[PET-OMat-S (machine-learned potential)] In7Sn2 (space group No. 162), (11-20) plane strained biaxially by -0.8%: softest optical mode frequency at q = 0 (negative if unstable) = 17.47 cm⁻¹
[MACE-MPA-0 (machine-learned potential)] As4Ba3Cd2Cu2 (space group No. 164): softest optical mode frequency at q = 0 (negative if unstable) = 36.34 cm⁻¹
[GGA-PBEsol] N2YZr (space group No. 166): softest optical mode frequency at q = 0 (negative if unstable) = 161.8 cm⁻¹, phonon-limited basal-plane resistivity at 300 K = 12.60 μΩ·cm, e-ph resistivity at 300 K (I ∥ c) = 11.36 μΩ·cm, total EPC strength λ = 0.424, conduction-electron mean free path at 300 K = 9.949 nm
[r²SCAN] Al3As2Bi (space group No. 44): softest optical mode frequency at q = 0 (negative if unstable) = 63.64 cm⁻¹
[HSE] InO4V (space group No. 216), in the unit cell of InTaO4: softest optical mode frequency at q = 0 (negative if unstable) = 152.2 cm⁻¹
[GGA-PBEsol] PtN2 (space group Pa-3), +1.6% biaxial strain in the (001) plane: softest optical mode frequency at q = 0 (negative if unstable) = 172.2 cm⁻¹, ⟨ε_∞⟩ = 20.33, directionally averaged long-wavelength refractive index = 4.509
[HSE] AlZn4 (space group No. 65): softest optical mode frequency at q = 0 (negative if unstable) = -57.23 cm⁻¹
[GGA-PBEsol] KPbIrH6 (space group P3m1): softest optical mode frequency at q = 0 (negative if unstable) = 62.05 cm⁻¹, ⟨ε_∞⟩ = 5.711, directionally averaged long-wavelength refractive index = 2.390, extraordinary minus ordinary refractive index = -0.548